First-principles data

clean GaAs(110) slab, surface As atom (bonded to 3 Ga and As; 0.2 Å below the adsorbate-free surface's top heavy atom) beside reacted N2O (split into N2 (with no bond to the surface) and O (on Ga)), coverage 0.74 per nm² by HSE06 ΔSCF on r2SCAN+rVV10 geometries (remark: its lab check passed, but had no case like this; its calibration, in a metal, may not carry over; other products may be lower) => As 3d5/2 BE (vs. E_vac of the adsorbate-free surface, one-point calibration to experiment) 46.25 eV